Simulation summary

Ru(0001), with a full layer of H in fcc hollows, C atom (bonded to H and 2 N; C-N 1.33 to 1.35 Å) of intact adsorbed 1,2,4-triazole, coverage 0.99 per nm²
functional: PBEsol ΔSCF on r2SCAN+rVV10 geometries
remark: not checked against measurements
core-level C 1s binding-energy shift (relative to C bonded to H and 2 N in gaseous triazole, 1.32 and 1.36 Å from its heavy neighbours, after adding the adsorbate-free surface's work function): -1.21 eV

bare CoSi2(111), ending in a Si-Co-Si trilayer, C atom (in C2H5Zn; bonded to 3 H and C) of reacted ZnEt2 (split into C2H5Zn (on Co and Si) and C2H5 (on Si)), coverage 0.91 per nm²
functional: r2SCAN ΔSCF on r2SCAN+rVV10 geometries
remark: not checked against measurements; other products may be lower
binding-energy shift of the C 1s XPS peak, vacuum-referenced by adding the adsorbate-free surface's work function, relative to C attached to 3 H and one C in gas-phase ZnEt2: -1.39 eV
initial-state part of the C 1s shift (relative to C bonded to 3 H and C in gaseous ZnEt2, after adding the adsorbate-free surface's work function): 0.45 eV
final-state (screening) part of the C 1s shift (relative to C bonded to 3 H and C in gaseous ZnEt2, after adding the adsorbate-free surface's work function): -1.84 eV

bare (010) surface of NiSi (space group Pnma, b < a and b < c), C atom (in C2H5; bonded to 2 H and C, and to Si of the surface) of reacted ZnEt2 (split into C2H5Zn (on Ni and Si) and C2H5 (on Si)), coverage 0.44 per nm²
functional: PBEsol ΔSCF on r2SCAN+rVV10 geometries
remark: not checked against measurements; the thin slab distorts; the surface is metastable, as it has a lower form; other products may be lower
core-level C 1s binding-energy shift (relative to C bonded to 2 H, C and Zn in gaseous ZnEt2, after adding the adsorbate-free surface's work function): -1.14 eV

amorphous HfO2 surface at a coverage of 6.7 OH per nm², C atom (bonded to H and 3 F) of intact adsorbed CHF3, coverage 0.84 per nm²
functional: r2SCAN ΔSCF on r2SCAN+rVV10 geometries
remark: not checked against measurements; one small patch, and a learned potential made the glass
ΔBE(C 1s) vs. C bonded to H and 3 F in CHF3(g): -1.74 eV
initial-state part of the C 1s shift (relative to C bonded to H and 3 F in gaseous CHF3): -0.12 eV
final-state (screening) part of the C 1s shift (relative to C bonded to H and 3 F in gaseous CHF3): -1.62 eV

bare W(110), C atom (in C2H5; bonded to 2 H and C, and to 3 W of the surface; one of 2 alike) of reacted AlEt3 (split into C2H5Al (on W) and 2 × C2H5 (on W)), coverage 0.88 per nm²
functional: PBEsol ΔSCF on r2SCAN+rVV10 geometries
remark: not checked against measurements; other products may be lower
core-level C 1s binding-energy shift (relative to C bonded to 2 H, C and Al in gaseous AlEt3, after adding the adsorbate-free surface's work function): 0.52 eV

α-cristobalite SiO2 (101) with silanol number αOH = 4.9 nm⁻² (single silanols), C atom (in a molecule with no bond to the surface; bonded to 2 H and 2 C; one of 2 alike) of intact adsorbed 3-hexyne, coverage 0.61 per nm²
functional: HSE06 ΔSCF on r2SCAN+rVV10 geometries
remark: not checked against measurements
core-level C 1s binding-energy shift (relative to C bonded to 2 H and 2 C in gaseous hexyne): -0.32 eV

bare Si(100), with buckled dimers (p(2×2)), C atom (bonded to 2 H, N and C; one of 2 alike) of intact adsorbed SiH3(NEt2), coverage 0.85 per nm²
functional: r2SCAN ΔSCF on r2SCAN+rVV10 geometries
remark: not checked against measurements; at best metastable, as a reacted form is lower
core-level C 1s binding-energy shift (relative to C bonded to 2 H, N and C in gaseous SiH3(NEt2)): -0.41 eV
initial-state part of the C 1s shift (relative to C bonded to 2 H, N and C in gaseous SiH3(NEt2)): 1.56 eV
final-state (screening) part of the C 1s shift (relative to C bonded to 2 H, N and C in gaseous SiH3(NEt2)): -1.97 eV

(0001) surface of β-Si3N4 with NH2 and NH coverages of 6.0 and 6.0 nm⁻², C atom (in C5H5Mg; bonded to H and 2 C; one of 3 alike) of the adsorbed product of the step N-H* + MgCp2 → N-Mg(C5H5)* + CpH, coverage 0.67 per nm²
functional: HSE06 ΔSCF on r2SCAN+rVV10 geometries
remark: not checked against measurements; the product may have lower forms
C 1s BE shift from Cp2Mg vapor (reference atom: C bonded to H, 2 C and Mg): -2.34 eV

amorphous InGaZnO4 surface at a coverage of 6.9 OH per nm², C atom (bonded to 3 H and N; one of 6 alike) of intact adsorbed HfCp(NMe2)3, coverage 0.86 per nm²
functional: PBEsol ΔSCF on r2SCAN+rVV10 geometries
remark: not checked against measurements; one small patch, and a learned potential made the glass; the surface is metastable, as it has a lower form
C 1s CLS (reference: C bonded to 3 H and 1 N in CpHf(NMe2)3 gas): -0.44 eV

bare Cu(111) surface, C atom (bonded to H, 2 C and Hf; one of 10 alike) of intact adsorbed HfCp2Cl2, coverage 1.14 per nm²
functional: RPBE ΔSCF on r2SCAN+rVV10 geometries
remark: not checked against measurements
core-level C 1s binding-energy shift (relative to C bonded to H, 2 C and Hf in gaseous HfCp2Cl2, after adding the adsorbate-free surface's work function): -1.01 eV

bare Mo(110), C atom (bonded to 3 H and C) of intact adsorbed EtOH, coverage 0.89 per nm²
functional: r2SCAN ΔSCF on r2SCAN+rVV10 geometries
remark: not checked against measurements
core-level C 1s binding-energy shift (relative to C bonded to 3 H and C in gaseous EtOH, after adding the adsorbate-free surface's work function): -0.45 eV
initial-state part of the C 1s shift (relative to C bonded to 3 H and C in gaseous EtOH, after adding the adsorbate-free surface's work function): 1.56 eV
final-state (screening) part of the C 1s shift (relative to C bonded to 3 H and C in gaseous EtOH, after adding the adsorbate-free surface's work function): -2.01 eV

nitrided SiO2 on the 4H-SiC{0001} faces, C atom (bonded to 4 Si at 1.87 to 1.89 Å; 6.4 Å into the 4H-SiC from the interface at the Si face (0001) of 4H-SiC) in a stack
functional: HSE06 ΔSCF
remark: atoms' shifts narrowly missed their lab check; one small model of the interface
C 1s core-level shift with respect to the mean binding energy in the 4H-SiC interior: -0.03 eV

bare Co(0001) surface, C atom (in C5H5Mg; bonded to H, 2 C and Mg; one of 5 alike) of reacted MgCp2 (split into C5H5Mg (on Co) and C5H5 (on Co)), coverage 1.19 per nm²
functional: r2SCAN ΔSCF on r2SCAN+rVV10 geometries
remark: not checked against measurements; other products may be lower; the hole is probably overscreened in this small cell; a charge-transfer final state, so the main line may lie higher
core-level C 1s binding-energy shift (relative to C bonded to H, 2 C and Mg in gaseous MgCp2, after adding the adsorbate-free surface's work function): -0.39 eV
final-state (screening) part of the C 1s shift (relative to C bonded to H, 2 C and Mg in gaseous MgCp2, after adding the adsorbate-free surface's work function): -1.51 eV

bare α-Al2O3(0001), C atom (bonded to N and 3 C; C-N 1.46 Å, C-C 1.54 to 1.55 Å) of intact adsorbed W(NtBu)2(NMe2)2, coverage 0.73 per nm²
functional: r2SCAN ΔSCF on r2SCAN+rVV10 geometries
remark: not checked against measurements
core-level C 1s binding-energy shift (relative to C bonded to N and 3 C in gaseous W(NtBu)2(NMe2)2): 1.28 eV
initial-state part of the C 1s shift (relative to C bonded to N and 3 C in gaseous W(NtBu)2(NMe2)2): 2.05 eV
final-state (screening) part of the C 1s shift (relative to C bonded to N and 3 C in gaseous W(NtBu)2(NMe2)2): -0.77 eV

AlN(0001) with three NH2 and one NH3 per four outermost Al atoms, one on each, C atom (in C5HF6O2, which has no bond to the surface; bonded to O and 2 C; one of 2 alike) of reacted hexafluoroacetylacetone (enol) (split into C5HF6O2 (with no bond to the surface) and H (on N)), coverage 1.00 per nm²
functional: HSE06 ΔSCF on r2SCAN+rVV10 geometries
remark: not checked against measurements; the slab has an unscreened polarization field; other products may be lower
C 1s core-electron binding energy (CEBE) shift relative to C attached to O and 2 C in hexafluoroacetylacetone vapor, with heavy neighbors 1.23, 1.43 and 1.54 Å away: -3.60 eV

bare Rh(111) surface, C atom (bonded to H and 2 C, and to Rh of the surface; C-C 1.47 to 1.50 Å, C-surface Rh 2.09 Å) of intact adsorbed Ru(EtCp)2, coverage 1.01 per nm²
functional: RPBE ΔSCF on r2SCAN+rVV10 geometries
remark: not checked against measurements; partly dissociated, with a bond stretched by over 18%
C 1s BE shift from Ru(EtCp)2 vapor (reference atom: C bonded to H, 2 C and Ru, with heavy neighbors at 1.43, 1.43 and 2.18 Å), with the work function of the surface before adsorption added: -1.06 eV